Formula  Space group  Functional  Result
potassium manganese uranium sulfide (K2Mn2US6)  C2/m  r²SCAN  3p-projected electron count per K site in the occupied bands 6.0; occupied K 3p band center relative to the Fermi level -14.22 eV; 3d-projected electron count per Mn site in the occupied bands 5.2; occupied Mn 3d band center relative to the Fermi level -3.35 eV; 6d-projected electron count per U site in the occupied bands 2.6; 5f-projected electron count per U site in the occupied bands 2.8
manganese cobalt arsenide (Mn3CoAs2)  P-4m2  r²SCAN  3d-projected electron count per Mn site in the occupied bands 5.6; occupied Mn 3d band center relative to the Fermi level -3.59 eV; 3d-projected electron count per Co site in the occupied bands 7.9; occupied Co 3d band center relative to the Fermi level -2.48 eV; 4s-projected electron count per As site in the occupied bands 1.7; occupied As 4s band center relative to the Fermi level -12.55 eV